Computed values

[r²SCAN] C dangling bond back-bonded to three Si atoms near the interface of SiO2 on the polar (0001) and (000-1) faces of 4H-SiC, 0.8 Å into the 4H-SiC from interface 2, the C face, (000-1), of 4H-SiC against SiO2, total charge +1, reaction: C-H → bare C + H on a nearby anion (remark: one path at one site in one model; the products have a lower arrangement; the same calculation in HSE06 missed its lab check): energy of the final state relative to the neutral passivated site alone and a hole at the valence edge of 4H-SiC = 2.06 eV